DFT results

1. Ga2Al2Pd2Sc3 (No. 6): DFT (PBEsol) (remark: doubtful: the cell and its end members may not have kept one structure) energy relative to the composition-weighted average of Sc3Pd2Ga4 and Sc3Pd2Al4 in their P-6 forms -23.89 meV per atom
2. Sc3Pd2Al3Ga (P-6): HSE06 hybrid DFT (remark: doubtful: the cell and its end members may not have kept one structure) energy relative to the composition-weighted average of Sc3Pd2Ga4 and Sc3Pd2Al4 in their P-6 forms -34.91 meV per atom